{"compound": "AlI⁺ + Br + 2e⁻ channel in electron ionization of gaseous AlBrI", "method": "ωB97M-V//ωB97X-D3(BJ)", "remark": "not checked against measurements", "thermochemical threshold at 0 K [eV]": 10.98}
{"compound": "gas-phase electron-impact dissociative ionization ZrF3(OH) + e⁻ → OH⁺ + ZrF3 + 2e⁻", "method": "ωB97M-V//ωB97X-D3(BJ)", "remark": "not checked against measurements", "thermochemical threshold at 0 K [eV]": 18.51}
{"compound": "gas-phase dissociative electron attachment e⁻ + TeMe(NHMe) → TeMe⁻ + NHMe", "method": "r²SCAN-D4//ωB97X-D3(BJ)", "remark": "not checked against measurements", "thermochemical threshold at 0 K [eV]": 0.13}
{"compound": "gas-phase ion-pair formation e⁻ + Et2S → CH3CH2SCH2CH2⁺ (rearranged) + H⁻ + e⁻", "system": "parent molecule: diethyl sulfide", "method": "ωB97M-V//ωB97X-D3(BJ)", "remark": "not checked against measurements", "thermochemical threshold at 0 K [eV]": 9.55}
{"compound": "WHF⁺ + F + 2e⁻ channel in electron ionization of gaseous WHF2", "method": "ωB97M-V//ωB97X-D3(BJ)", "remark": "not checked against measurements; a ground state's spin is unsure", "thermochemical threshold at 0 K [eV]": 14.15}
{"compound": "gas-phase dissociative ionization e⁻ + AlH2(iBu) → AlH2 + iBu⁺ (rearranged) + 2 e⁻", "method": "CCSD(T)//ωB97X-D3(BJ)", "remark": "not checked against measurements", "thermochemical threshold at 0 K [eV]": 9.92}
{"compound": "dissociative ionization of gaseous SnCl2(NH2)2 to SnCl2(NH2)⁺ + NH2 + 2e⁻ by electron impact", "method": "PBE0-D3(BJ)//ωB97X-D3(BJ)", "remark": "not checked against measurements", "thermochemical threshold at 0 K [eV]": 10.93}
{"compound": "dissociative attachment process e + MoFCl3 → Cl + MoFCl2⁻ in the gas phase", "method": "B2GP-PLYP-D3(BJ)//ωB97X-D3(BJ)", "remark": "not checked against measurements", "thermochemical threshold at 0 K [eV]": 1.35}
{"compound": "IrCl2⁺ + Cl + 2e⁻ channel in electron ionization of gaseous IrCl3", "method": "r²SCAN-D4//ωB97X-D3(BJ)", "remark": "not checked against measurements", "thermochemical threshold at 0 K [eV]": 12.45}
{"compound": "gas-phase DEA channel Rh(OAc)2 + e⁻ → Rh(OAc)⁻ + OAc", "method": "r²SCAN-D4//ωB97X-D3(BJ)", "remark": "not checked against measurements; a ground state's spin is unsure", "thermochemical threshold at 0 K [eV]": 2.95}
{"compound": "gas-phase dissociative electron attachment e⁻ + Se(SiMe3)2 → Se(SiMe3)⁻ + SiMe3", "method": "B2GP-PLYP-D3(BJ)//ωB97X-D3(BJ)", "remark": "not checked against measurements", "thermochemical threshold at 0 K [eV]": 1.17}
{"compound": "the gas-phase dissociative ionization e⁻ + Ru(EtCp)Me(CO) → RuMe(CO) + EtCp⁺ + 2 e⁻", "method": "B2GP-PLYP-D3(BJ)//ωB97X-D3(BJ)", "remark": "not checked against measurements; a ground state's spin is unsure", "thermochemical threshold at 0 K [eV]": 11.91}